At the RPBE level, Ag at the Σ9 symmetric tilt grain boundary with [1-10] tilt axis and (221) habit plane in fcc Cu (A = 0.77 nm² per solute) (remark: only its sign in r2SCAN was checked against measurements) shows a ΔW_sep per solute atom (Rice-Wang), solute at the most stable site of either fracture surface, negative for embrittlement of -0.48 eV. According to GGA-PBEsol, Ta at the Σ5 (310)/[001] symmetric tilt GB in body-centred cubic Mo (A = 0.78 nm² per solute) (remark: only its sign in r2SCAN was checked against measurements) has a ΔW_sep per solute atom (Rice-Wang), solute at the most stable site of either fracture surface, negative for embrittlement of 0.00 eV. At the r²SCAN level, carbon at the coincidence-lattice interface of iridium (111) with the nitrogen-terminated (0001) face of WC-type TaN (solute coverage 1 atom per 1.02 nm², 16:13 coincidence cell, 13.9° rotation, TaN strained 2.7% and 2.7%) (remark: this method missed its lab check; an idealized interface, with no sites tried inside the TaN; the fracture surfaces are metastable) shows a solute-induced change in the work of separation per solute atom in the Rice-Wang model, solute on the Ir side after fracture (negative = embrittling) of -0.99 eV and a ΔW_sep per unit area, solute staying with the Ir slab on separation of -0.15 J m⁻². According to GGA-PBEsol, Sn solute atom at the [0001]-tilt Σ7 (21-30) symmetric GB in hexagonal close-packed Ru (A = 0.61 nm² per solute) (remark: only its sign in r2SCAN was checked against measurements; the host has moments that may be an artifact) has a free-surface minus interface segregation energy per solute atom (Rice-Wang, negative = embrittling), with the solute at its as-cleaved surface site of -0.75 eV. According to RPBE, interstitial B at the (114)[1-10] symmetric tilt grain boundary in C11b MoSi2 (one solute atom per 0.81 nm²) (remark: not checked against measurements; the fracture surfaces are metastable) has a free-surface minus interface segregation energy per solute atom (Rice-Wang, negative = embrittling), with the solute at its as-cleaved surface site of -0.42 eV. At the RPBE level, Nb at the coincidence interface of Mo(001) with TiN(001) (one solute atom per 0.79 nm², matched at 8:9 surface cells, rotated by 45°, TiN strained by -0.7% and -0.7%) (remark: the same calculation in r2SCAN missed its lab check; an idealized interface, with no sites tried inside the TiN) shows a solute-induced change in the work of separation per solute atom in the Rice-Wang model, solute on the Mo side after fracture (negative = embrittling) of 0.33 eV. At the GGA-PBEsol level, magnesium at the coincidence-lattice interface of copper (111) with the nitrogen-terminated (0001) face of WC-type TaN (solute coverage 1 atom per 0.66 nm², 4:3 coincidence cell, 30° rotation, TaN strained -0.6% and -0.6%) (remark: the same calculation in r2SCAN missed its lab check; an idealized interface, with no sites tried inside the TaN; the fracture surfaces are metastable) shows a Rice-Wang embrittlement energy per solute atom, signed negative for embrittlers and positive for cohesion enhancers, solute ending up on the TaN fracture surface of -0.99 eV. According to RPBE, N at the coincidence interface of Rh(111) with N-terminated TiN(111) (one solute atom per 1.00 nm², matched at 16:13 surface cells, rotated by 13.9°, TiN strained by -0.4% and -0.4%) (remark: the same calculation in r2SCAN missed its lab check; an idealized interface, with no sites tried inside the TiN) has a solute-induced change in the work of separation per solute atom in the Rice-Wang model, solute on the Rh side after fracture (negative = embrittling) of -1.65 eV. According to RPBE, interstitial F at the coincidence interface of tetragonal MoSi2(110) with Ti-terminated TiN(111) (one solute atom per 0.71 nm², matched at 4:9 surface cells, rotated by 0.1°, TiN strained by 0.9% and 0.6%) (remark: the same calculation in r2SCAN missed its lab check; an idealized interface, with no sites tried inside the TiN; the conductor would break within itself first) has a Rice-Wang embrittlement energy per solute atom, signed negative for embrittlers and positive for cohesion enhancers, solute ending up on the MoSi2 fracture surface of -2.49 eV. According to RPBE, substitutional Cl on Si sites at the MoSi2(110)/TaN(0001) interface (tetragonal MoSi2, Ta-terminated WC-type TaN) (solute coverage 1 atom per 0.71 nm², 4:9 coincidence cell, 0.1° rotation, TaN strained 2.8% and 2.5%) (remark: the same calculation in r2SCAN missed its lab check; an idealized interface, with no sites tried inside the TaN; the conductor would break within itself first) has a Rice-Wang embrittlement energy per solute atom, signed negative for embrittlers and positive for cohesion enhancers, solute ending up on the TaN fracture surface of -4.93 eV. According to GGA-PBEsol, Co substituting for Ni at the Σ3 (112)[1-10] symmetric tilt grain boundary in CsCl-type NiAl (one solute atom per 0.80 nm²) (remark: not checked against measurements) has a ΔW_sep per solute atom (Rice-Wang), solute at the most stable site of either fracture surface, negative for embrittlement of 0.00 eV. At the GGA-PBEsol level, C solute at the fcc Ir Σ5 (001) twist grain boundary (A = 0.74 nm² per solute) (remark: only its sign in r2SCAN was checked against measurements) shows a ΔW_sep per solute atom (Rice-Wang), solute at the most stable site of either fracture surface, negative for embrittlement of -1.77 eV. According to GGA-PBEsol, interstitial B at the (110) twin boundary in MnP-type NiSi (one solute atom per 0.68 nm²) (remark: not checked against measurements; the fracture surfaces are metastable) has a ΔW_sep per solute atom (Rice-Wang), solute at the most stable site of either fracture surface, negative for embrittlement of -1.56 eV. At the GGA-PBEsol level, Pd at the Cu(111)/Ta2N(0001) coincidence interface (trigonal Ta2N, Ta-terminated) (solute coverage 1 atom per 0.72 nm², 13:9 coincidence cell, 13.9° rotation, Ta2N strained -1.2% and -1.2%) (remark: the same calculation in r2SCAN missed its lab check; an idealized interface, with no sites tried inside the Ta2N; the conductor would break within itself first) shows a Rice-Wang embrittlement energy per solute atom, signed negative for embrittlers and positive for cohesion enhancers, solute ending up on the Ta2N fracture surface of -0.34 eV. According to RPBE, interstitial H at the Σ5 (310)[001] symmetric tilt grain boundary in CsCl-type RuAl (one solute atom per 0.84 nm²) (remark: not checked against measurements) has a ΔW_sep per solute atom (Rice-Wang), solute at the most stable site of either fracture surface, negative for embrittlement of -0.61 eV.